First-principles data

Zn4Se3Te (Amm2), neutral Zn-on-Te antisite, 32-atom cell by r2SCAN meta-GGA => mean outward shift of the defect site's first shell of neighbours -0.072 Å, largest shift of a host atom 0.106 Å
Sc2TiNi9 (P4/mmm, No. 123), neutral antisite Ni on the Ti sublattice, 48-site supercell by r2SCAN meta-GGA => mean outward shift of the defect site's first shell of neighbours -0.035 Å, largest shift of a host atom 0.044 Å
Sc4RuCu2Ga (R-3m, No. 166), neutral Ga-site vacancy, 32-site supercell by r2SCAN meta-GGA => mean outward shift of the defect site's first shell of neighbours -0.006 Å, largest shift of a host atom 0.086 Å
Ru4Al3B2 (P4/mmm), neutral B vacancy, 36-atom cell by r2SCAN meta-GGA => mean outward shift of the defect site's first shell of neighbours 0.001 Å, largest shift of a host atom 0.103 Å
Sc4IrAg3 (R-3m, No. 166), neutral Sc-site vacancy (next to 5 Ag, 3 Ir and 6 Sc), 32-site supercell by r2SCAN meta-GGA => mean outward shift of the defect site's first shell of neighbours -0.014 Å, largest shift of a host atom 0.252 Å
Pt2Cu (P-1), neutral Pt vacancy (site 2 of 4), 36-atom cell by r2SCAN meta-GGA => mean outward shift of the defect site's first shell of neighbours -0.046 Å, largest shift of a host atom 0.071 Å
Cs2BrClF2 (I4mm, No. 107), neutral Br-site vacancy, 30-site supercell by r2SCAN meta-GGA => mean outward shift of the defect site's first shell of neighbours 0.305 Å, largest shift of a host atom 0.353 Å
LaYZnAl (F-43m, No. 216), neutral La-site vacancy, 32-site supercell by r2SCAN meta-GGA => mean outward shift of the defect site's first shell of neighbours -0.798 Å, largest shift of a host atom 1.130 Å
Pb2Sn4Se5Te (P3m1), neutral Pb-on-Se antisite (site 2 of 5), 36-atom cell by r2SCAN meta-GGA => mean outward shift of the defect site's first shell of neighbours 0.058 Å, largest shift of a host atom 0.329 Å
Ti3Ir2Ge3 (P-62m), neutral Ge vacancy, 24-atom cell by r2SCAN meta-GGA => mean outward shift of the defect site's first shell of neighbours -0.029 Å, largest shift of a host atom 0.200 Å
FrAt (Pm-3m), neutral Fr vacancy, 32-atom cell by r2SCAN meta-GGA => mean outward shift of the defect site's first shell of neighbours 0.102 Å, largest shift of a host atom 0.187 Å
LiH3O2 (C2/m, No. 12), neutral O-site vacancy (4-fold site), 48-site supercell by HSE06+D3 => mean outward shift of the defect site's first shell of neighbours -0.720 Å, largest shift of a host atom 0.761 Å
PdAgS4 (P2/c, No. 13), neutral Pd-site vacancy, 24-site supercell by r2SCAN meta-GGA (remark: doubtful: the cell's symmetry or starting geometry may have kept it from a lower structure) => mean outward shift of the defect site's first shell of neighbours -0.062 Å, largest shift of a host atom 0.524 Å
Ba2Ag4Sn3Bi (P-4m2, No. 115), neutral antisite Ag on the Sn sublattice (5-fold site), 30-site supercell by r2SCAN meta-GGA => mean outward shift of the defect site's first shell of neighbours 0.103 Å, largest shift of a host atom 0.228 Å
NiAl3 (Pmmm), neutral Al vacancy (next to 10 Al and 2 Ni), 32-atom cell by r2SCAN meta-GGA => mean outward shift of the defect site's first shell of neighbours -0.044 Å, largest shift of a host atom 0.137 Å
ZrTiSe3Te (P3m1), neutral Te vacancy, 54-atom cell by r2SCAN+D3(BJ) => mean outward shift of the defect site's first shell of neighbours 0.289 Å, largest shift of a host atom 0.305 Å
TaIrCo6 (P4/mmm), neutral Ir-on-Ta antisite, 32-atom cell by r2SCAN meta-GGA => mean outward shift of the defect site's first shell of neighbours -0.035 Å, largest shift of a host atom 0.056 Å
Sr3YPt8 (Cm, No. 8), neutral Pt-site vacancy (site 1 of 4), 36-site supercell by r2SCAN meta-GGA => mean outward shift of the defect site's first shell of neighbours -0.013 Å, largest shift of a host atom 0.164 Å
Ti3TaRu3Co (P4mm, No. 99), neutral antisite Co on the Ru sublattice (next to 1 Co, 5 Ru and 8 Ti), 32-site supercell by DFT (PBEsol) => mean outward shift of the defect site's first shell of neighbours -0.009 Å, largest shift of a host atom 0.019 Å
Rh3Zn (I4/mmm), neutral Zn vacancy, 32-atom cell by r2SCAN meta-GGA => mean outward shift of the defect site's first shell of neighbours -0.038 Å, largest shift of a host atom 0.049 Å
Ca2TiO4 (Fddd, No. 70), neutral Ti-site vacancy, 28-site supercell by HSE06 hybrid DFT (remark: doubtful: the run may have ended in a false, metastable or unconverged electronic or spin state) => mean outward shift of the defect site's first shell of neighbours -0.153 Å, largest shift of a host atom 0.269 Å
Ag2CuAlSe4 (I-4, No. 82), neutral Ag-site vacancy (site 1 of 2), 32-site supercell by r2SCAN meta-GGA => mean outward shift of the defect site's first shell of neighbours -0.135 Å, largest shift of a host atom 0.140 Å
Sr2Au6Ge3 (P31m, No. 157), neutral Au-site vacancy (10-fold site), 33-site supercell by r2SCAN meta-GGA => mean outward shift of the defect site's first shell of neighbours -0.097 Å, largest shift of a host atom 0.201 Å
La2Pd3AgP4 (P-4m2, No. 115), neutral Pd-site vacancy (4-fold site), 40-site supercell by r2SCAN meta-GGA => mean outward shift of the defect site's first shell of neighbours 0.052 Å, largest shift of a host atom 0.063 Å
Hf3Rh4In (R-3m, No. 166), neutral Rh-site vacancy (8-fold site), 32-site supercell by r2SCAN meta-GGA => mean outward shift of the defect site's first shell of neighbours -0.032 Å, largest shift of a host atom 0.056 Å
Mg2Cd2S3Se (Cm, No. 8), neutral Mg-site vacancy (next to 4 S), 32-site supercell by r2SCAN meta-GGA => mean outward shift of the defect site's first shell of neighbours 0.200 Å, largest shift of a host atom 0.332 Å
CeNi4B (P6/mmm, No. 191), neutral B-site vacancy, 36-site supercell by r2SCAN meta-GGA => mean outward shift of the defect site's first shell of neighbours 0.010 Å, largest shift of a host atom 0.069 Å
CrSnO2 (P6_3/mmc, No. 194), neutral antisite Sn on the Cr sublattice, 32-site supercell by r2SCAN meta-GGA => mean outward shift of the defect site's first shell of neighbours 0.048 Å, largest shift of a host atom 0.093 Å
W5AlN6 (P3m1, No. 156), neutral antisite W on the Al sublattice, 48-site supercell by r2SCAN meta-GGA => mean outward shift of the defect site's first shell of neighbours 0.063 Å, largest shift of a host atom 0.210 Å
LaAl4 (I4/mmm, No. 139), neutral Al-site vacancy (5-fold site), 25-site supercell by r2SCAN meta-GGA => mean outward shift of the defect site's first shell of neighbours -0.218 Å, largest shift of a host atom 0.278 Å
InAl3PAs3 (P3m1, No. 156), neutral As-site vacancy (site 1 of 6), 48-site supercell by r2SCAN meta-GGA => mean outward shift of the defect site's first shell of neighbours -0.353 Å, largest shift of a host atom 1.128 Å
K3In2Br5 (I4/mmm), neutral K vacancy (site 2 of 2), 30-atom cell by r2SCAN meta-GGA => mean outward shift of the defect site's first shell of neighbours 0.104 Å, largest shift of a host atom 0.474 Å